Computed values

| Compound | Symmetry | Case | Functional | Remark | Result | measured |
|---|---|---|---|---|---|---|
| scheelite-type NaTcO4 | - | - | r²SCAN | - | net moment 0.00 μB/atom | - |
| Ca1 S2 Se2 Y2 | P2/m, #10 | - | r²SCAN+rVV10 | - | lattice thermal conductivity along a at 300 K by the Boltzmann equation in r2SCAN 6.73 W/(m K); lattice thermal conductivity along b at 300 K by the Boltzmann equation in r2SCAN 8.14 W/(m K); lattice thermal conductivity along c at 300 K by the Boltzmann equation in r2SCAN 4.39 W/(m K); free path beyond which half of the heat is carried at 300 K by the Boltzmann equation in r2SCAN 30.3 nm; mean lattice thermal conductivity with one isotope of each element at 300 K by the Boltzmann equation in r2SCAN 6.42 W/(m K); share of the heat-carrying phonons' scattering that is by four-phonon collisions at 300 K by the Boltzmann equation in r2SCAN 6.4 % | - |
| rocksalt ZrSe | Fm-3m, #225 | - | r²SCAN+rVV10 | - | energy of formation -1.20 eV/atom | - |
| TmRu2 | P63/mmc | - | r²SCAN | 4f moments left out | net moment 0.00 μB/atom | - |
| Hg1 I1 Te1 | C2/m, #12 | - | r²SCAN+rVV10 | - | volume 36.8 Å³/atom | - |
| ordered Hg0.25Cd0.75S | P-43m, #215 | - | HSE | - | net moment 0.00 μB/atom | - |
| Cu1 Sc5 Se4 | I4/m, #87 | - | r²SCAN | - | density 4.98 g/cm³; energy above competing phases 28 meV/atom; cohesive energy 4.91 eV/atom; states at Fermi level 0.30 per eV per atom | - |
| Ba1 Cu2 O2 | I41/amd, #141 | - | AMSET without the carriers' screening of phonons (r²SCAN's bands fitted to HSE06's, with spin-orbit coupling) | - | share of polar phonons in the pure crystal's scattering of electrons at 600 K 99 %; ratio of the best axis's peak power factor with electrons at 600 K by AMSET to the worst axis's at that doping 2.6; peak power factor with electrons at 600 K by AMSET along the best axis 3.2 μW/(cm K²); conductivity with 10¹⁹ electrons per cm³ at 600 K by AMSET 19 S/cm; mobility with 10¹⁹ electrons per cm³ at 600 K by AMSET 12 cm²/(V s) | - |
| perovskite TlMnF3 | - | - | r²SCAN | - | shear modulus 29 GPa; Young's modulus 76 GPa | - |
| Al2 Ca1 O4 | P21/m, #11 | - | a photodiode's simulation (drift-diffusion, with HSE06's gap and AMSET on r²SCAN's bands) | for evenly absorbed light, since the calculation absorbs none | photodiode bandwidth 2.42 GHz; saturation current density 671.5 A/cm² | - |
| Cr1 Ga3 Mg2 | Amm2, #38 | - | r²SCAN | - | net moment 0.00 μB/atom | - |
| ordered Cd0.25Zn0.75Se | P-43m, #215 | - | r²SCAN | - | density 5.36 g/cm³; energy above competing phases 14 meV/atom | - |
| HfTe4 | P4/mcc | - | r²SCAN | without scattering by electrons; metallic, and in good metals electrons carry most of the heat; the lattice part leaves out scattering by electrons, so may be too high | electronic thermal conductivity by Wiedemann Franz at 300 K 9.30 W/(m K); lattice thermal conductivity along a at 300 K by the Boltzmann equation in r2SCAN 2.46 W/(m K); lattice thermal conductivity along b at 300 K by the Boltzmann equation in r2SCAN 2.46 W/(m K); lattice thermal conductivity along c at 300 K by the Boltzmann equation in r2SCAN 4.00 W/(m K); mean lattice thermal conductivity with one isotope of each element at 300 K by the Boltzmann equation in r2SCAN 3.00 W/(m K); lattice thermal conductivity in its best direction at 300 K by the Boltzmann equation in r2SCAN 4.00 W/(m K) | - |
| MnAs2O6 | P-31m | - | r²SCAN+U | - | calculated band gap 2.66 eV | - |
| As2 O8 Sr1 Ti1 | C2/m, #12 | - | TASK | - | calculated excess of the least direct gap over the band gap in TASK 0.00 eV | - |
| La3Pt8Ga3 | C2/m | gap: HSE06, wavelength: 193, period: 100, width: 30, height: 150 | r²SCAN, with independent particles | - | film's refractive index n at 193 nm 1.56; film's extinction coefficient k at 193 nm 1.82 | - |
| delafossite CuFeO2 | R-3m, #166 | - | r²SCAN+U+rVV10 | - | shear modulus 49 GPa; Young's modulus 134 GPa | - |
| Bi4 Sn1 Te7 | P-3m1, #164 | - | r²SCAN+rVV10 | - | energy of formation -0.27 eV/atom | formation enthalpy -255.8 kJ/mol (298 K, EMF) |
| Al6 Hf1 Mo1 | P4/mmm, #123 | - | r²SCAN | - | net moment 0.00 μB/atom | - |
| S2 Sc2 Se1 | C2/m, #12 | temperature: 300, bands: hse06, carriers: holes, doping: 19 | derived from HSE06 and from r²SCAN's bands fitted to HSE06's (with spin-orbit coupling) | - | calculated band gap with spin-orbit coupling 1.51 eV | - |
| Fe1 Ni2 O6 Sb1 | R3, #146 | temperature: 300, mass of: O, mass: 128.0 | Boltzmann equation in r²SCAN, with O's mass set to 128 | - | mean width of the phonons, as a share of their frequency, at 300 K by the Boltzmann equation in r2SCAN, with one element's mass changed 1.36 %; share of the lattice thermal conductivity that is tunnelling between modes at 300 K by the Boltzmann equation in r2SCAN, with one element's mass changed 3.53 %; share of the heat-carrying phonons' scattering that is by four-phonon collisions at 300 K by the Boltzmann equation in r2SCAN, with one element's mass changed 3.4 %; free path beyond which half of the heat is carried at 300 K by the Boltzmann equation in r2SCAN, with one element's mass changed 39.5 nm | - |
| chalcopyrite BeSnAs2 | - | - | r²SCANh | - | net moment 0.00 μB/atom | - |
| B6 Cd1 O18 Sr6 Zr1 | R-3, #148 | temperature: 300, mass of: Cd, mass: 28.0 | Boltzmann equation in r²SCAN, with Cd's mass set to 28 | - | mean lattice thermal conductivity at 300 K by the Boltzmann equation in r2SCAN, with one element's mass changed 1.42 W/(m K); lattice thermal conductivity in its best direction at 300 K by the Boltzmann equation in r2SCAN, with one element's mass changed 1.69 W/(m K); lattice thermal conductivity in its worst direction at 300 K by the Boltzmann equation in r2SCAN, with one element's mass changed 1.29 W/(m K); ratio of the best direction's lattice thermal conductivity to the worst's at 300 K by the Boltzmann equation in r2SCAN, with one element's mass changed 1.31; mean lattice thermal conductivity with one isotope of each element at 300 K by the Boltzmann equation in r2SCAN, with one element's mass changed 1.43 W/(m K); mean width of the phonons, as a share of their frequency, at 300 K by the Boltzmann equation in r2SCAN, with one element's mass changed 3.86 % | - |
| Ca2 Li4 Mg1 N6 Si2 | C2/m, #12 | - | HSE | - | calculated band gap 4.59 eV | - |